1. 4H-SiC (P6_3mc, hexagonal), magnesium on the silicon site paired with titanium on the silicon site (MgSi–TiSi), minimum-energy configuration at every charge state: DFT-HSE06 (remark: not checked against measurements) lowest principal value of the elastic dipole (positive if it expands the crystal) (charge -1, Fermi level at the valence band top) 13.3 eV, middle principal value of the elastic dipole (positive if it expands the crystal) (charge -1, Fermi level at the valence band top) 20.8 eV, highest principal value of the elastic dipole (positive if it expands the crystal) (charge -1, Fermi level at the valence band top) 22.1 eV